{"compound": "Ga₂Al₂N₃As", "space_group": "Cmm2, orthorhombic", "system": "lattice parameters set to Ga₂Al₂N₃P values", "method": "PBEsol", "frequency of the lowest Γ-point optical mode (negative values denote imaginary frequencies) [cm⁻¹]": 132.6}